DFT results

ordered Sn₀.₅Si₂.₅N₄ in Pm, No. 6 by GGA-PBEsol → hole effective mass (harmonic mean over directions) 1.256 mₑ, Si₃N₄–Sn₃N₄ mixing energy (P63/m endmembers as reference) 88.98 meV per atom
CaSc2O4 in Cmcm, Na substituting for Ca, 1 in 6 by r2SCAN-L (remark: doubtful: it includes the strain energy of another functional's geometry) → substitutional energy 4.53 eV
MgSc₃Pd₂(110) surface in P4/mmm, No. 123, 7.1 Å film by GGA-PBEsol → work function Φ 3.66 eV
InAl₂PAs₂ in P3m1, No. 156, Sn-for-Al substitution (site 4 of 4), 1 in 16 by HSE06 hybrid DFT → theoretical maximum bandgap in the neighbourhood of the Fermi energy 0.335 eV, theoretical gap between the highest occupied and lowest unoccupied levels 0.000 eV
Ta₂RuFe₃(10-10) surface in P6₃/mmc, No. 194, 12.4 Å film by r2SCAN meta-GGA → surface formation energy 2.68 J/m2
MgNi₆Ge₆ in P6/mmm, No. 191 by r2SCAN meta-GGA → E_form -0.21 eV atom⁻¹
NbS₂ in P-6m2, No. 187, nanosheet, 2 layers by HSE06+D3(BJ) → work function Φ 6.35 eV
Zn₂PAt in I-42d, No. 122 by PET-MAD-S 1.6 (machine-learned potential) → volume per atom 26.6 A^3/atom
FeCo₄Ni₄ in I4/mmm, No. 139, Pd-for-Ni substitution, 1 in 12 by r2SCAN meta-GGA → a-axis lattice constant 7.430 angstrom, unit cell dimension c 3.569 angstrom, mean dopant-site bond length (CN = 12) 2.531 angstrom, change in cell volume per atom 1.845 %
Ag₂HgSiSe₃Te(010) surface in Cm, No. 8, 8.3 Å film by r2SCAN meta-GGA → valence band maximum below the vacuum level 5.88 eV
MgLa₂N₂ in I4/mmm, No. 139, Fe-for-Mg substitution, 1 in 5 by rMS-RPBEl → DOS within ~0.4 eV of E_F 0.331 states/eV per atom, spin polarization around the Fermi energy -5.24 %, net spin magnetic moment per cell 2.679 Bohr magnetons, highest spin moment of any atom 2.619 Bohr magnetons
Mg2Sc3GaO8 in Cm, Cl substituting for O (site 5 of 8), 1 in 16 by HSE06 hybrid DFT → theoretical maximum bandgap in the neighbourhood of the Fermi energy 4.590 eV, theoretical gap between the highest occupied and lowest unoccupied levels 0.000 eV
Zn₃Ga₃Al in R-3, No. 148, neutral Al vacancy, 28-atom cell, from the pure elements by HSE06 hybrid DFT (remark: doubtful: it includes the strain energy of another functional's geometry) → E_f 0.29 eV
Ti₆ZnBi in Pm-3, No. 200, neutral Zn-on-Bi antisite, 32-atom cell, from the pure elements by r2SCAN+SOC → E_f -0.16 eV
Ni3Sn2Sb2 in P1, neutral Sb-on-Sn antisite (6-fold site), 35-atom cell, from the pure elements by r2SCAN meta-GGA → E_f 0.22 eV
NbPt₆In in P4/mmm, No. 123 by GGA-PBEsol → DOS within ~0.4 eV of E_F 0.404 states/eV per atom
Au₇AgIn₂Sn₂ in C2/m, No. 12, Ge-for-Sn substitution, 1 in 4 by r2SCAN meta-GGA → DOS within ~0.4 eV of E_F 0.343 states/eV per atom
Y2CoS in P21/m by r2SCAN meta-GGA → DOS within ~0.4 eV of E_F 0.548 states/eV per atom, spin polarization around the Fermi energy -5.25 %, highest spin moment of any atom 1.370 Bohr magnetons
PdAg2 in I4/mmm, (001) surface, 17.8 Å film by GGA-PBEsol → DOS within ~0.2 eV of E_F 0.361 states/eV per atom
Ga₇P₅Sb₂ in Cm, No. 8 by vdW-DF3-opt2 → theoretical gap between the highest occupied and lowest unoccupied levels 0.018 eV
CaRh₂GeP(100) surface in I4mm, No. 107, 4.0 Å film by GGA-PBEsol → surface formation energy 1.49 J/m2
TaRuCoAl in F-43m, No. 216, Ni-for-Co substitution, 1 in 8 by PET-OMat-S (machine-learned potential) → substitutional energy 0.26 eV
SrNi₂TeO₆ in R3, No. 146 by PBEsol+DMFT → largest lasting magnetic moment of any d shell in the paramagnetic regime 1.890 Bohr magnetons, instantaneous d-shell moment (maximum over sites) 1.923 Bohr magnetons
SrGaSb in Pnma, No. 62 by GGA-PBEsol → volume per atom 29.6 A^3/atom